Simulation summary

Within HSE06 ΔSCF on r²SCAN+rVV10 geometries, a C atom (bonded to 3 H and C) of intact adsorbed acetic acid on hydroxylated monoclinic HfO2(-111) surface (2.3 terminal OH/nm², 2.3 bridging OH/nm²) (adsorbed at a surface density of 0.76 × 10¹⁴ per cm²) (remark: its lab check passed, but had no case like this; at best metastable, as a reacted form is lower) is found to have a core-level C 1s binding energy (from the vacuum level of the adsorbate-free surface, calibrated to one measured line) of 290.83 eV.
A C atom (in C6H5S; bonded to H and 2 C) of reacted PhSH (split into C6H5S (on Ru) and H (on Ru)) on bare Ru(0001) (coverage 0.99 per nm²) was studied in RPBE ΔSCF on r²SCAN+rVV10 geometries (remark: its lab check passed, but had no case like this; other products may be lower), where its core-level C 1s binding energy (from the Fermi level, calibrated to one measured line) equals 284.49 eV.
Within HSE06 ΔSCF on r²SCAN+rVV10 geometries, a C atom (in C2H8NSi; bonded to 3 H and N; C-N 1.48 Å) of reacted SiH3(NMe2) (split into C2H8NSi (on O and Zn) and H (on Ga)) on pristine am-InGaZnO4 surface (adsorbed at a surface density of 0.86 × 10¹⁴ per cm²) (remark: its lab check passed, but had no case like this; one small patch, and a learned potential made the glass; other products may be lower) is found to have a core-level C 1s binding energy (from the vacuum level of the adsorbate-free surface, calibrated to one measured line) of 292.19 eV.
Within r²SCAN ΔSCF on r²SCAN+rVV10 geometries, a C atom (in C5H2F6O2; bonded to 2 C and O) of reacted hexafluoroacetylacetone (enol) (turned into C6H5F6O2 (with CH3 from the slab, on Si)) on α-cristobalite SiO2(101) with 2.4 OSiMe3 and 2.4 OH per nm² (coverage 0.61 per nm²) (remark: its lab check passed, but had no case like this; one of several forms of this termination; other products may be lower) is found to have a core-level C 1s binding energy (from the vacuum level of the adsorbate-free surface, calibrated to one measured line) of 291.80 eV.
Within r²SCAN ΔSCF on r²SCAN+rVV10 geometries, a C atom (bonded to 2 H, C and S) of intact adsorbed EtSH on bare TiN (100) substrate (adsorbed at a surface density of 0.86 × 10¹⁴ per cm²) (remark: its lab check passed, but had no case like this; the hole is probably overscreened in this small cell) is found to have a core-level C 1s binding energy (from the Fermi level, calibrated to one measured line) of 286.56 eV.
A C atom (bonded to O and 2 C, and to W of the surface) of intact adsorbed acetylacetone (enol) on adsorbate-free W(110) (adsorbed at a surface density of 0.88 × 10¹⁴ per cm²) was studied in r²SCAN ΔSCF on r²SCAN+rVV10 geometries (remark: its lab check passed, but had no case like this), where its core-level C 1s binding energy (from the Fermi level, calibrated to one measured line) equals 285.99 eV.
Within HSE06 ΔSCF on r²SCAN+rVV10 geometries, a C atom (in C4H10Ga; bonded to 3 H and C; one of 2 alike) of the adsorbed product of the step N-H* + GaEt3 → N-GaEt2* + C2H6 on β-Si3N4(0001) (6.0 NH2/nm², 6.0 NH/nm²) (adsorbed at a surface density of 0.67 × 10¹⁴ per cm²) (remark: its lab check passed, but had no case like this; the product may have lower forms) is found to have a core-level C 1s binding energy (from the vacuum level of the adsorbate-free surface, calibrated to one measured line) of 288.65 eV.
Within HSE06 ΔSCF on r²SCAN+rVV10 geometries, a C atom (in C3H9Si; bonded to 3 H and Si; one of 3 alike) of the adsorbed product of the step SiMe3(NMe2) → SiMe3* + NMe2* on bare w-ZnO(10-10) (adsorbed at a surface density of 0.75 × 10¹⁴ per cm²) (remark: its lab check passed, but had no case like this; the product may have lower forms) is found to have a core-level C 1s binding energy (from the vacuum level of the adsorbate-free surface, calibrated to one measured line) of 289.53 eV.
A C atom (bonded to 3 H and Al; one of 2 alike) of intact adsorbed AlMe2(OiPr) on a-Al2O3 functionalized with OH at 7.2 groups/nm² (adsorbed at a surface density of 0.90 × 10¹⁴ per cm²) was studied in HSE06 ΔSCF on r²SCAN+rVV10 geometries (remark: its lab check passed, but had no case like this; one small patch, and a learned potential made the glass; the surface is metastable, as it has a lower form; a bond of the surface opens), where its core-level C 1s binding energy (from the vacuum level of the adsorbate-free surface, calibrated to one measured line) equals 288.19 eV.
A C atom (in C3H9Si; bonded to 3 H and Si; one of 3 alike) of reacted SiMe3F (split into C3H9Si (on Si) and F (on Si)) on p(2×2) asymmetric-dimer reconstruction of clean Si(100) (adsorbed at a surface density of 0.85 × 10¹⁴ per cm²) was studied in HSE06 ΔSCF on r²SCAN+rVV10 geometries (remark: its lab check passed, but had no case like this; other products may be lower), where its core-level C 1s binding energy (from the vacuum level of the adsorbate-free surface, calibrated to one measured line) equals 289.06 eV.
A C atom (in C3H3N2; bonded to H, C and N; one of 2 alike) of reacted imidazole (split into C3H3N2 (on Mo) and H (on Mo)) on Mo(110) surface with a 1/2 ML (2×1) oxygen overlayer in threefold sites (adsorbed at a surface density of 0.89 × 10¹⁴ per cm²) was studied in PBEsol ΔSCF on r²SCAN+rVV10 geometries (remark: its lab check passed, but had no case like this; other products may be lower), where its core-level C 1s binding energy (from the Fermi level, calibrated to one measured line) equals 285.19 eV.
A C atom (in C6H15InN; bonded to 2 H and 2 C) of reacted (3-dimethylaminopropyl)dimethylindium (split into C6H15InN (on Cu) and CH3 (on Cu)) on bare Cu(111) (coverage 1.14 per nm²) was studied in r²SCAN ΔSCF on r²SCAN+rVV10 geometries (remark: its lab check passed, but had no case like this; other products may be lower), where its core-level C 1s binding energy (from the Fermi level, calibrated to one measured line) equals 284.65 eV.
A C atom (in C4H13N2OTi; bonded to 3 H and N; one of 4 alike) of the adsorbed product of the step O-Ti(NMe2)3* + H2O → O-Ti(NMe2)2(OH)* + HNMe2 (earlier: Ti(NMe2)4 binds at O-H and loses NMe2 as HNMe2) on hydroxylated anatase TiO2(001) surface (4.7 terminal OH/nm²) (adsorbed at a surface density of 0.78 × 10¹⁴ per cm²) was studied in HSE06 ΔSCF on r²SCAN+rVV10 geometries (remark: its lab check passed, but had no case like this; the real surface's full reconstruction is left out; the product may have lower forms), where its core-level C 1s binding energy (from the vacuum level of the adsorbate-free surface, calibrated to one measured line) equals 290.82 eV.
Within PBEsol ΔSCF on r²SCAN+rVV10 geometries, a C atom (bonded to 3 H and C) of intact adsorbed EtOH on bare NiAl(110) (coverage 1.08 per nm²) (remark: its lab check passed, but had no case like this; the hole is probably overscreened in this small cell) is found to have a core-level C 1s binding energy (from the Fermi level, calibrated to one measured line) of 285.54 eV.
Within PBEsol ΔSCF on r²SCAN+rVV10 geometries, a C atom (bonded to H and 2 C; one of 5 alike) of intact adsorbed aniline on TiSi2(001) (Strukturbericht C54, clean surface) (adsorbed at a surface density of 0.64 × 10¹⁴ per cm²) (remark: its lab check passed, but had no case like this; the thin slab distorts; the surface is metastable, as it has a lower form; a bond of the surface opens) is found to have a core-level C 1s binding energy (from the Fermi level, calibrated to one measured line) of 284.75 eV.
A C atom (in C2H3O; bonded to 3 H and C) of reacted acetic acid (split into C2H3O (on Ir and O) and OH (on Ir)) on Ir(111), with a quarter layer of O in fcc hollows (2×2) (coverage 0.98 per nm²) was studied in PBEsol ΔSCF on r²SCAN+rVV10 geometries (remark: other products may be lower), where its core-level C 1s binding energy (from the Fermi level, calibrated to one measured line) equals 284.63 eV.
A C atom (bonded to 3 H and C; one of 2 alike) of gaseous propane (C3H8) (isolated molecule) was studied in RPBE ΔSCF on r²SCAN+rVV10 geometries, where its core-level C 1s binding energy (from the vacuum level, calibrated to one measured line) equals 290.51 eV and its core-level C 1s binding-energy shift (relative to C bonded to 4 H in gaseous CH4) equals -0.33 eV.
Within r²SCAN ΔSCF on r²SCAN+rVV10 geometries, a C atom (in C4F5; bonded to 2 C, and to Ni of the surface) of reacted hexafluorobutadiene (split into C4F5 (on Ni and Si) and F (on Si)) on clean NiSi(010) slab (Miller indices referred to the Pnma cell with b shortest) (adsorbed at a surface density of 0.89 × 10¹⁴ per cm²) (remark: its lab check passed, but had no case like this; the thin slab distorts; the surface is metastable, as it has a lower form; other products may be lower) is found to have a core-level C 1s binding energy (from the Fermi level, calibrated to one measured line) of 283.10 eV.
Within RPBE ΔSCF on r²SCAN+rVV10 geometries, a C atom (bonded to 3 H and C; one of 2 alike) of gaseous isopropylamine (iPrNH2) (isolated molecular species) is found to have a core-level C 1s binding energy (from the vacuum level, calibrated to one measured line) of 290.42 eV and a core-level C 1s binding-energy shift (relative to C bonded to 4 H in gaseous CH4) of -0.42 eV.
Within HSE06 ΔSCF on r²SCAN+rVV10 geometries, a C atom (in C2H5S; bonded to 2 H, C and S) of the adsorbed product of the step OH* + EtSH → SEt* + H2O on hydroxylated monoclinic ZrO2(-111) surface (4.5 bridging OH/nm²) (adsorbed at a surface density of 0.75 × 10¹⁴ per cm²) (remark: its lab check passed, but had no case like this; the product may have lower forms) is found to have a core-level C 1s binding energy (from the vacuum level of the adsorbate-free surface, calibrated to one measured line) of 289.38 eV.
A C atom (bonded to 3 H and O) of intact adsorbed MeOH on bare Ta(110) (coverage 0.81 per nm²) was studied in RPBE ΔSCF on r²SCAN+rVV10 geometries (remark: at best metastable, as a reacted form is lower), where its core-level C 1s binding energy (from the Fermi level, calibrated to one measured line) equals 286.41 eV.